- rutile titanium dioxide, Ta<sub>Ti</sub> defect, charge 0, spin 1/2, about C2v symmetry, nucleus: O with 3 Ti at 1.86 to 2.03 Å, 2.03 Å from the atom with the most spin, mean of 2 alike, the higher in isotropic coupling's size of 2 such: HSE06 (remark: the defect's images may have set the spin's place) principal ¹⁷O hyperfine value (smallest in size) 0.64 MHz, principal ¹⁷O hyperfine value (middle in size) 7.81 MHz, principal ¹⁷O hyperfine value (largest in size) 9.63 MHz, core-polarization part of the isotropic ¹⁷O hyperfine coupling -1.21 MHz